GGA-PBEsol predicts that the band of the bend of OH bonded to Si (mixed with the rock of CH3 bonded to C; rock of CH3 bonded to N; the highest in wavenumber of 3 such; 2 modes per cell) at the reacting site before the step (O)2Hf(NEtMe)2* + H2O → (O)2Hf(NEtMe)(OH)* + HNEtMe (earlier: Hf(NEtMe)4 binds at O-H and loses NEtMe as HNEtMe, then the grafted group loses NEtMe as HNEtMe to another O-H) on amorphous SiO<sub>2</sub> slab bearing 4.1 OH per square nanometer of surface (1.5 nm² surface cell) (remark: not checked against measurements; one small patch, and a learned potential made the glass) has a surface-normal component of the infrared intensity per cell of 120 km/mol.